{"compound": "intermetallic MnIrPt2", "space_group": "P4/mmm", "system": "neutral manganese-on-platinum antisite (MnPt), 32-atom cell", "method": "LDA", "electronic density of states near the Fermi level (within about 0.4 eV) [states/eV per atom]": 0.924, "spin polarization ratio near the Fermi energy [%]": 5.32, "total magnetization of the cell [μB]": 2.606, "largest local spin magnetic moment μ_spin [μB]": 3.488}
{"compound": "intermetallic Nb3W", "space_group": "R-3m", "system": "(0001)-oriented surface, 5.6 Å film", "method": "HISS", "calculated bandgap energy [eV]": 0.00}
{"compound": "Yb2Ni4As3P", "space_group": "Amm2", "method": "HSE", "calculated bandgap energy [eV]": 0.00}
{"compound": "lanthanum platinum zinc silicide LaPt2ZnSi", "space_group": "P4/nmm", "system": "(100)-oriented surface, 8.4 Å film", "method": "rev-vdW-DF2", "electronic density of states near the Fermi level (within about 0.2 eV) [states/eV per atom]": 0.632}
{"compound": "intermetallic Mg3HfPd4", "space_group": "P4/mmm", "system": "neutral hafnium vacancy defect (VHf), 32-atom cell", "method": "BEEF-vdW", "electronic density of states near the Fermi level (within about 0.4 eV) [states/eV per atom]": 0.469}
{"compound": "ilmenite CdSnO3", "system": "tantalum replacing cadmium (TaCd), 1 in 8", "method": "r²SCAN", "unit-cell parameter a [Å]": 5.561, "unit-cell parameter c [Å]": 14.85, "⟨dNN⟩ (dopant site, 6-fold coordination) [Å]": 2.029, "relative change in volume per atom [%]": 1.141}
{"compound": "BaAuO2", "space_group": "P63/mmc", "system": "N substituting for O, 1 in 16", "method": "r²SCAN", "unit-cell parameter a [Å]": 4.231, "unit-cell parameter c [Å]": 12.04, "mean distance between the dopant and the closest atom [Å]": 1.812, "relative change in volume per atom [%]": 0.300}
{"compound": "In4Al2NP5", "space_group": "Pm", "system": "Sn substituting for P (site 4 of 5), 1 in 10", "method": "HSE", "remark": "doubtful: it includes the strain energy of another functional's geometry", "substitution energy E_sub [eV]": 2.56}